First-principles data

When gallium incorporated on the silicon sublattice paired with carbon incorporated on the silicon sublattice in α-quartz SiO2 [No. 154] (charge -1, C1 symmetry, local vibrational mode: the 2nd highest of 5, in a phonon gap) is calculated with HSE06 at r2SCAN's lattice (remark: its lab check passed, but had no case like this), the harmonic wavenumber is 1014 cm^-1.